Computed values

monoclinic zirconium(IV) oxide (#14), Ta_Zr–V_O pair, charge -1, on the O site with 4 Zr at 2.15 to 2.27 Å, atom: Ta with 6 O at 2.01 to 2.22 Å, part of the defect; r2SCAN ΔSCF (remark: such values missed their lab check, which had only other elements; the frozen core may make Ta's shifts 10 to 20% too large); core-level Ta 4f binding-energy shift (relative to Ta on Zr's site at charge +1): -3.15 eV; initial-state part of the Ta 4f shift (relative to Ta on Zr's site at charge +1): -2.25 eV; final-state (screening) part of the Ta 4f shift (relative to Ta on Zr's site at charge +1): -0.90 eV